Compound	Symmetry	Method	Result
La3MgN3	No. 123	r²SCAN	interband ε2 at 3 eV 3.9; interband ε2 at 5 eV 7.0
Pd3Cu4Au	P4/mmm	r²SCAN	interband ε2 at 3 eV 9.5; interband ε2 at 5 eV 5.2
Ni4Cu9Al11	No. 65	r²SCAN	interband ε2 at 0.5 eV 83; interband ε2 at 0.75 eV 47; interband ε2 at 1 eV 34; interband ε2 at 1.25 eV 28; interband ε2 at 1.5 eV 29; interband ε2 at 2 eV 33
CoIrZnGe	No. 216	r²SCAN	interband ε2 at 0.5 eV 33; interband ε2 at 0.75 eV 20; interband ε2 at 1 eV 19; interband ε2 at 1.25 eV 23; interband ε2 at 1.5 eV 29; interband ε2 at 2 eV 22